crystal & space group & method & elastic stiffness constant C44 [GPa] & Poisson's ratio (Voigt–Reuss–Hill average) & longitudinal acoustic velocity (polycrystalline average) [km/s] & polycrystalline shear wave velocity [km/s] & Debye characteristic temperature from elastic data [K] \\
\hline
Nb1 Ti2 Zn1 & I4/mmm, no. 139 & PET-OMat-S (machine-learned potential) & 57.26 & 0.309 & 5.563 & 2.926 & 381.9 \\
Cd1 Mg1 Te4 Zn2 & I-42m, no. 121 & PET-OMAD-S (machine-learned potential) & 22.62 & 0.320 & 3.517 & 1.811 & 192.7 \\
Ag2 Rb2 Se1 Te1 & P-6m2, no. 187 & PET-OMAD-S (machine-learned potential) & 12.21 & 0.259 & 3.043 & 1.735 & 182.5 \\
Nb2 Pt1 & I4/mcm, no. 140 & SevenNet-0 (machine-learned potential) & 35.18 & 0.432 & 4.596 & 1.589 & 206.6 \\